First-principles data

## V6MoCr (Cmmm, orthorhombic)
r2SCAN results
principal component of the electric field gradient at the molybdenum site: 3.79 ×10²¹ V/m²
EFG asymmetry parameter η at the Mo site: 0.71
Mo NQCC (absolute value): 2.02 MHz
highest ν_NQR(Mo): 0.560 MHz
principal component of the electric field gradient at the chromium site: 0.28 ×10²¹ V/m²
EFG asymmetry parameter η at the Cr site: 0.32